dielectric-dependent PBE0 run on 4H-SiC channel with an amorphous Y0.6Al0.4O1.5 dielectric (remark: a learned potential made the glass) finished: calculated band-gap energy of the gate insulator = 6.21 eV